Computed values

## non-crystalline In–Ga–Zn oxide with [In]:[Ga]:[Zn] = 2:1:3, Zn atom (bonded to 4 O; 1.77 Å from the defect) at an O vacancy (charge +2; the missing O was bonded to 2 In and 2 Zn; nearest metals Zn at 1.8 Å, In at 2.6 Å, Zn at 2.6 Å, In at 2.7 Å and In at 3.4 Å)
r2SCAN meta-GGA results
remark: such values missed their lab check; a learned potential made the glass; includes a lasting rearrangement of the glass
electric quadrupole interaction constant C_Q(⁶⁷Zn): 19.2 MHz
η (EFG): 0.65

## amorphous In-Zn oxide (In:Zn = 5:1), Zn atom (bonded to 4 O; 3.11 Å from the defect) at an O vacancy holding one H (charge +1; as H on metal; the missing O was bonded to 3 In; nearest metals In at 2.0 Å, In at 2.0 Å, In at 2.2 Å, Zn at 3.3 Å and In at 3.6 Å)
LAK on r2SCAN geometries results
remark: such values missed their lab check; a learned potential made the glass
electric quadrupole interaction constant C_Q(⁶⁷Zn): 13.5 MHz

## amorphous In-Ga-Zn oxide (In:Ga:Zn = 1:3:6), Zn atom (bonded to 4 O; 2.99 Å from the defect) at an O vacancy with one H 2.9 Å away (charge -1; as H on metal; the missing O was bonded to 1 Ga and 3 Zn; the metals nearest to the vacant site are Zn at 1.7 Å, Ga at 1.7 Å, Zn at 1.7 Å, Zn at 2.6 Å and Zn at 2.9 Å)
r2SCAN meta-GGA results
remark: such values missed their lab check; a learned potential made the glass; metals trap two of the electrons, and in HSE06 such forms are almost never as stable as charge +1
electric quadrupole interaction constant C_Q(⁶⁷Zn): -19.0 MHz
η (EFG): 0.65

## amorphous In-Ga-Zn oxide (In:Ga:Zn = 1:1:2), Zn atom (bonded to 5 O; 3.86 Å from the defect) at an O vacancy with one H 2.2 Å away (charge -1; as H on metal; the missing O was bonded to 2 Ga and 1 Zn; the metals nearest to the vacant site are Ga at 1.6 Å, Zn at 1.7 Å, Ga at 2.7 Å, Zn at 3.1 Å and Zn at 3.2 Å)
r2SCAN meta-GGA results
remark: such values missed their lab check; a learned potential made the glass; metals trap two of the electrons, and in HSE06 such forms are almost never as stable as charge +1; includes a lasting rearrangement of the glass
electric quadrupole interaction constant C_Q(⁶⁷Zn): 20.7 MHz
η (EFG): 0.66

## amorphous gallium zinc oxide with an atomic Ga:Zn ratio of 1:5, Zn atom (neighbours O at 2.00, 2.08 and 2.19 Å; H at 1.69 Å; nearest metal Zn at 2.71 Å; 1.69 Å from the defect) at an O vacancy with one H 2.8 Å away (charge -1; as H on metal; the missing O was bonded to 1 Ga and 2 Zn; the metals nearest to the vacant site are Zn at 1.5 Å, Ga at 1.6 Å, Zn at 1.9 Å, Zn at 3.2 Å and Zn at 3.5 Å)
HSE06 on r2SCAN geometries results
remark: such values missed their lab check; a learned potential made the glass; metals trap two of the electrons, and in HSE06 such forms are almost never as stable as charge +1
electric quadrupole interaction constant C_Q(⁶⁷Zn): -18.7 MHz
η (EFG): 0.75

## amorphous In-Ga-Zn oxide (In:Ga:Zn = 1:4:1), Zn atom (bonded to 5 O at 1.94 to 2.39 Å), defect-free, quenched sample 8
HSE06 on r2SCAN geometries results
remark: such values missed their lab check; a learned potential made the glass
electric quadrupole interaction constant C_Q(⁶⁷Zn): -18.0 MHz

## non-crystalline In–Ga–Zn oxide with [In]:[Ga]:[Zn] = 3:1:2, Zn atom (bonded to 4 O; 3.93 Å from the defect) at interstitial H (charge +1; as a hydroxyl; nearest metals In at 2.4 Å, In at 2.4 Å, Ga at 2.4 Å, Zn at 2.6 Å and Zn at 3.2 Å)
HSE06 on r2SCAN geometries results
remark: such values missed their lab check; a learned potential made the glass
electric quadrupole interaction constant C_Q(⁶⁷Zn): -16.5 MHz

## amorphous In-Zn oxide (In:Zn = 1:2), Zn atom (bonded to 4 O; 3.94 Å from the defect) at an O vacancy holding two H (charge 0; as two H on metals; the missing O was bonded to 2 In and 1 Zn; nearest metals Zn at 1.8 Å, In at 1.9 Å, In at 2.4 Å, In at 3.1 Å and Zn at 3.6 Å)
r2SCAN meta-GGA results
remark: such values missed their lab check; a learned potential made the glass; the sign means little, as η is near 1
electric quadrupole interaction constant C_Q(⁶⁷Zn): -25.1 MHz
η (EFG): 0.92